Calculated properties

When 3C-SiC (F-43m) containing 3.0×10²¹ cm⁻³ of substitutional Al_C (6.25% of the C sublattice) (periodic charge-neutral doping, pristine r2SCAN lattice constants, SOC not included) is calculated with TASK on r2SCAN geometries (remark: not checked against measurements; its carriers are neither clearly free nor bound; the valence band edge is ill-defined), the computed mean energy of the second-lowest majority-spin impurity band in the gap (above the valence band edge) is 1.13 eV, the computed bottom of the second-lowest majority-spin impurity band in the gap (above the valence band edge) is 0.74 eV, the computed top of the second-lowest majority-spin impurity band in the gap (above the valence band edge) is 1.50 eV, the filling of the second-lowest majority-spin impurity band in the gap is 98 %, the share on Al of the second-lowest majority-spin impurity band in the gap is 20 % and the percentage of the second-lowest-energy majority-spin dopant-induced gap band residing on atoms next to aluminum is 29 %.